Simulation summary

formula & space group & system & method & remark & result \\
\hline
hcp yttrium & P6_3/mmc & - & r²SCAN-L & - & N(E) within ~0.4 eV of EF 1.722 states/eV per atom \\
trigonal Cs3Rb3TeSe5 & P31m & superlattice period 1 + 1 & N12-SX & - & theoretical band gap 1.77 eV \\
tetragonal Zr3Au2In & P4/mmm & - & BEEF-vdW & - & N(E) within ~0.4 eV of EF 0.945 states/eV per atom \\
Nb3Rh & Pm-3n & - & DFT (r2SCAN) & - & N(E) within ~0.4 eV of EF 0.823 states/eV per atom \\
rhombohedral ordered Sr0.5Ca0.5O & R-3m & superlattice period 1 + 1 & rigid-ion Morse (force field) & - & G_Hill 52.00 GPa; Hill-averaged Young's modulus 132.0 GPa; Poisson's ratio (Voigt–Reuss–Hill average) 0.269; polycrystalline longitudinal sound velocity 6.142 km s⁻¹; polycrystalline shear wave velocity 3.453 km s⁻¹; ΘD (elastic) 461.8 K \\
monoclinic SrNiSn & C2/m & - & DFT-PBEsol & - & V/N 24.1 Å3/atom \\
TaTi & P-6m2 & 3 + 3 superlattice & EAM (force field) & - & V/N 17.8 Å3/atom \\
tetragonal PtSiGe & P4/nmm & superlattice period 1 + 1 & DFT (r2SCAN) & - & E_f -0.37 eV/atom \\
ZrTiTe4 & P2/m & - & vdW-DF-C09 & doubtful: it includes the strain energy of another functional's geometry & E_f -0.80 eV/atom \\
trigonal PdNiIn2Bi & P3m1 & - & hybrid DFT (HSE06) & doubtful: it includes the strain energy of another functional's geometry & E_f -0.27 eV/atom \\
Ni2B & I4/mcm & - & rev-vdW-DF2 & - & N(E) within ~0.4 eV of EF 0.645 states/eV per atom \\
ZrTaV2Ge2 & P4mm & - & MS2 & doubtful: it includes the strain energy of another functional's geometry & E_f -0.63 eV/atom \\
Ir2CoNi & I-4m2 & - & WC & - & N(E) within ~0.4 eV of EF 1.334 states/eV per atom \\
Te2Se & - & sheet & r²SCAN+rVV10 & doubtful & electron affinity χ 4.91 eV \\
2H-chromium disulfide & P6_3/mmc & - & RPA@PBEsol & doubtful: it includes the strain energy of another functional's geometry & E_f -0.82 eV/atom \\
trigonal Rh6FeIr & P-3m1 & superlattice period 2 + 2 & DFT-PBEsol & - & N(E) within ~0.4 eV of EF 1.276 states/eV per atom; spin polarisation in the vicinity of the Fermi level 10.62 %; max. atomic spin moment ms 3.010 μB \\